{"compound": "mercury zirconium sulfide (HgZrS₂)", "space_group": "C2/m", "method": "Meep, on r2SCAN+rVV10", "WGP extinction ratio at 365 nm [dB]": 16.1, "wire grid polarizer transmission (365 nm) [%]": 66}
{"compound": "MnPd6Zn5", "space_group": "Cmmm", "method": "r2SCAN", "bulk modulus [GPa]": 157}
{"compound": "PbB2Se4", "space_group": "I422", "method": "HSE06", "volume [Å³ per atom]": 22.3}
{"compound": "zinc selenide (ZnSe)", "space_group": "P6₃mc", "method": "an optimally tuned hybrid (PBE-based)", "tuned short-range Fock exchange fraction α [%]": 38.1, "position variance ⟨r²⟩ − ⟨r⟩² of the tuning Wannier function [Å²]": 3.03}
{"compound": "Cu2FeGeSe4", "space_group": "I-42m", "method": "HSE06", "HSE06 BTE mean free path Λ_50 at 50% thermal conductivity accumulation at 300 K [nm]": 148.3, "4-phonon scattering normalised by total scattering for heat-transporting modes at 300 K (phonon Boltzmann equation, HSE06 hybrid DFT) [%]": 14.7}
{"compound": "BaSiO3", "space_group": "Pnma", "method": "r2SCAN", "volume [Å³ per atom]": 16.1}
{"compound": "SiTeS", "space_group": "P21/c", "system": "temperature: 600, bands: hse06, doping: 19", "method": "Boltzmann transport at a constant relaxation time (r2SCAN's bands fitted to HSE06's, with spin-orbit coupling)", "p-type Seebeck coefficient S (10¹⁹ cm⁻³, 600 K, CRTA) [uV/K]": 557, "transport effective mass at a hole density of 10¹⁹ cm⁻³ and 600 K [m0]": 5.35, "N_v*K* for 10¹⁹ holes/cm³ at T = 600 K": 0.6, "power factor S²σ at optimal hole doping at 600 K for a relaxation time of 10 fs [μW/(cm K²)]": 12.0, "best-axis power factor S²σ at optimal hole doping at 600 K for a relaxation time of 10 fs [μW/(cm K²)]": 20.4, "p-type PF_best/PF_worst at 600 K and the optimal doping for the best axis": 2.8}
{"compound": "barium gold oxide (BaAu₂O₄)", "space_group": "I4₁/a", "method": "Boltzmann equation in r2SCAN+U", "off-diagonal share of the phonon thermal conductivity at 300 K in an r2SCAN+U BTE calculation [%]": 1.90, "ratio of maximum to minimum directional lattice thermal conductivity at 300 K from the Boltzmann transport equation with r2SCAN+U": 1.23, "r2SCAN+U BTE phonon thermal conductivity κ_ph in the direction of poorest heat conduction at 300 K [W/(m K)]": 10.74, "mean phonon Γ/ω (r2SCAN+U, 300 K) [%]": 1.5, "isotropically averaged lattice contribution to the thermal conductivity at 300 K (DFT+U, r2SCAN functional) [W/(m K)]": 11.55}